- NbTa2Mo3 [Amm2, orthorhombic]: r2SCAN density 12.32 g/cm³, mean distance to the nearest neighbour 2.732 Å, lattice constant a 3.214 Å, lattice constant b 4.604 Å, lattice constant c 13.53 Å, mean distance from the Ta site to its first shell of neighbours 2.912 Å
- SiWO5 [C2/c, monoclinic]: PBEsol hole mass (harmonic mean over directions) 3.119 m_e, shear modulus (Hill average) 53.29 GPa, Young's modulus (Hill average) 130.4 GPa, Poisson's ratio (Hill average) 0.223, longitudinal speed of sound in a polycrystal 5.263 km/s, transverse speed of sound in a polycrystal 3.141 km/s
- NiSnF6 [R-3, rhombohedral], -3% uniaxial strain along [0001], other dimensions held: r2SCAN magnetic moment 0.2 μB/atom
- PbSiGe6 [I-4, tetragonal]: r2SCAN lowest optical phonon at the zone centre (negative if imaginary) 63.72 cm⁻¹
- MnTe (manganese telluride) [Cmc2_1, orthorhombic], +1.2% biaxial strain in the (100) plane: DD-RSH-CAM calculated band gap 3.0 eV [experiment: unstrained MnTe (NiAs type, P63/mmc): band gap = 1.27 eV]
- Cs2NaSbSe4 [I-42m, tetragonal]: MACE-MPA-0+D3(BJ) (machine-learned potential) bulk modulus 18 GPa
- Pt2Se3Te [P3m1], +2% uniaxial strain along [1-100], other dimensions held: rVV10 lowest optical phonon at the zone centre (negative if imaginary) 29.70 cm⁻¹
- MgHg6Te7 [R3m, rhombohedral]: r2SCAN lattice constant a 4.644 Å, lattice constant c 79.30 Å, density 7.134 g/cm³, mean distance to the nearest neighbour 2.836 Å
- PtCu [P4/mmm]: r2SCAN resistivity from phonons at 300 K (in the basal plane) 5.832 μΩ cm, resistivity from phonons at 300 K (along c) 6.271 μΩ cm, electron-phonon coupling constant λ 0.284, electrons' mean free path at 300 K 15.42 nm
- Ga3AlPAs3 [Pmm2, orthorhombic]: PET-MAD-S 1.6 (machine-learned potential) volume 22 Å³/atom
- Nb4TiMo [P-3m1]: r2SCAN resistivity times mean free path, ρλ (along c) 6.215 10⁻¹⁶ Ω m²
- In2Al2PSb3 [R3m, rhombohedral]: r2SCAN density 4.732 g/cm³, mean distance to the nearest neighbour 2.615 Å, lattice constant a 4.386 Å, lattice constant c 42.95 Å, mean distance from the Al site to its 4 nearest neighbours 2.641 Å